Computed values

formula	space group	system	functional	remark	⁶⁹Ga isotropic hyperfine coupling [MHz]	dipolar hyperfine coupling T(⁶⁹Ga) (A∥ = A_iso + 2T) [MHz]
wurtzite gallium mononitride	P63mc, no. 186	Mn_{Ga}-V_{N} complex, charge +2, spin 3/2, about Cs symmetry, nucleus: Ga with 4 N at 1.93 to 1.99 Å, 3.17 Å from the atom with the most spin, mean of 2 alike	DD-PBE0 on HSE06 geometries	may be spin-contaminated; the isotropic part lacks core polarization	22.0	1.58